DFT results

Formula, Symmetry, Functional, Result
C18H16S2, P2_1/c, r²SCAN+D3(BJ), frequency of the lowest Γ-point optical mode (negative values denote imaginary frequencies) 34.18 cm-1
Ru4Co2NiAl7, C2/m, GGA-PBEsol, density of electronic states g(E) within roughly 0.4 eV on either side of the Fermi level 0.482 states/eV per atom; G_VRH 121.1 GPa; VRH-averaged elastic modulus E 303.5 GPa; VRH Poisson's ratio 0.253; polycrystalline longitudinal sound velocity 7.071 km s⁻¹; vt (polycrystal) 4.064 km s⁻¹